First-principles data

Task: estimate the r2SCAN+rVV10 result for La4SbP2Se (space group P2/m).
Answer: ratio of absorption cross-section to particle volume for a small sphere suspended in water at wavelengths of 400 to 700 nm 10 μm²/μm³ and ratio of absorption cross-section to particle volume for a small sphere suspended in water at wavelengths of 700 to 1350 nm 5.1 μm²/μm³